{"formula": "interstitial hydrogen in amorphous tin zinc oxide (Sn:Zn = 2:1)", "case": "average of 6 sites, each coordinated by 1 Sn", "xc": "HSE06", "remark": "a learned potential made the glass; probably too shallow; leaves out levels buried in the valence band", "occupied KS level of H measured from the conduction-band minimum, q = -1 [eV]": -1.79}